First-principles data

- trigonal BiIn₃Au₃Sb₂ (P3m1), (11-20) slab, thickness t = 9.3 Å: hybrid DFT (HSE06) (remark: doubtful: it includes the strain energy of another functional's geometry) surface energy γ 0.42 J/m^2
- tetragonal Ag₂CuY₃ (P4/mmm): DFT (r2SCAN) (remark: doubtful) electronic DOS in a window of about ±0.4 eV centered on the Fermi energy 0.677 states/eV per atom
- YScO4 (Cm): MACE-MPA-0 (machine-learned potential) bulk elastic modulus 164 GPa
- tetragonal Au₂Cu₄Pd (P-4m2): optPBE-vdW (remark: doubtful: it includes the strain energy of another functional's geometry) mixing enthalpy with respect to P4/mmm PdAu₆ and P4/mmm PdCu₆ -47.97 meV atom⁻¹
- trigonal Al₃InN₃P (P3m1): DFT-PBEsol electronic DOS in a window of about ±0.4 eV centered on the Fermi energy 0.077 states/eV per atom
- trigonal ordered CdS₀.₇₅Se₀.₂₅ (P3m1), Al on the Cd site (AlCd) (site 2 of 4), dopant: Al, 25%: DFT (r2SCAN) unit-cell edge length a 4.224 angstrom, c-axis lattice parameter 13.21 angstrom, avg. dopant–NN distance (4 neighbors) 2.461 angstrom, change in cell volume per atom -2.959 %
- LaCuRuGe2 (F222): r2SCAN+rVV10 volume 18.3 Å³/atom
- wurtzite-stannite Cu2ZnGeS4 (Pmn21): DFT-PBEsol volume 18.3 Å³/atom
- hexagonal Co₃Si (P6₃/mmc), Sn on the Si site (SnSi), 1/6 substitution: DFT-PBEsol electronic DOS in a window of about ±0.4 eV centered on the Fermi energy 1.379 states/eV per atom, degree of spin polarisation around E_F -40.70 %, net spin magnetic moment per cell 16.29 μ_B, max. atomic spin moment m_s 1.071 μ_B
- tetragonal Cu₄Ni₅Co (P4/mmm): DFT (r2SCAN) electronic DOS in a window of about ±0.2 eV centered on the Fermi energy 0.918 states/eV per atom, degree of spin polarisation around E_F -58.75 %, max. atomic spin moment m_s 2.026 μ_B
- orthorhombic SiO₂ (Ibam): mBJ calculated maximum gap around the Fermi energy 8.434 eV, calculated energy gap between occupied and unoccupied states 8.434 eV [experiment: SiO2 (phase not stated): band gap 9.0 eV (indirect)]
- orthorhombic Cu₂BaSi (Pmmn), neutral Cu self-interstitial (Cuᵢ), calculated in a cell of 32 atoms: HSE12s electronic DOS in a window of about ±0.4 eV centered on the Fermi energy 0.308 states/eV per atom
- monoclinic ordered BAl₁.₅In₁.₅Sb₂As₂ (C2): PBEsol+D3(BJ) (remark: doubtful: it includes the strain energy of another functional's geometry) mixing enthalpy with respect to Cmm2 BAl₃Sb₂As₂ and Cmm2 BIn₃Sb₂As₂ 10.44 meV atom⁻¹
- tetragonal In₂PdIrBa (P4/nmm), (100) slab, thickness t = 7.0 Å: DFT (LDA) electronic DOS in a window of about ±0.2 eV centered on the Fermi energy 0.658 states/eV per atom
- tetragonal InZnPt₂Sr (I-4m2), Hg on the Zn site (HgZn), 1/5 substitution: DFT (r2SCAN) substitutional energy 0.49 eV
- rhombohedral Tl₂ScCsCl₆ (R3), neutral Cl vacancy (VCl) (site 1 of 2), calculated in a cell of 30 atoms: EV93 net spin magnetic moment per cell 1.002 μ_B, max. atomic spin moment m_s 0.158 μ_B
- Sn₃Se₄, Ga on the Sn site (GaSn) (site 1 of 2) in a sheet, 1/12 substitution: DFT (r2SCAN) (remark: doubtful: the cells may differ in a second way, such as a distortion that only some of them made, so their differences needn't come from the stated change) substitutional energy -0.50 eV
- tetragonal AuCo₂Zr₂ (P4/mbm), neutral Zr vacancy (VZr), calculated in a cell of 30 atoms: DFT (r2SCAN) (remark: doubtful: the cells may be in different spin or electronic states, so their differences needn't come from the stated change) electronic DOS in a window of about ±0.4 eV centered on the Fermi energy 0.682 states/eV per atom, net spin magnetic moment per cell 8.757 μ_B
- Sc6RuP2 (P-62m), (10-10) surface, 6.2 Å film: DFT (r2SCAN) electronic DOS in a window of about ±0.2 eV centered on the Fermi energy 1.099 states/eV per atom
- hexagonal NaICl₂ (P6₃/mmc), (10-10) slab, thickness t = 7.6 Å: DFT (LDA) valence band maximum below the vacuum level 6.19 eV
- tetragonal CuIrO₄ (I4₁md), neutral Cu antisite on the Ir site (CuIr), calculated in a cell of 24 atoms: DFT-PBEsol electronic DOS in a window of about ±0.4 eV centered on the Fermi energy 0.692 states/eV per atom
- cubic Hf₄O (Pm-3m), Zr on the Hf site (ZrHf) (14-fold site), 1/32 substitution: DFT-PBEsol electronic DOS in a window of about ±0.4 eV centered on the Fermi energy 0.740 states/eV per atom
- monoclinic KICl₂ (C2/c), (001) slab, thickness t = 4.3 Å: SG4 conduction band minimum below the vacuum level 3.36 eV
- HfPtSi (Pnma): DFT-PBEsol enthalpy of formation -1.17 eV per atom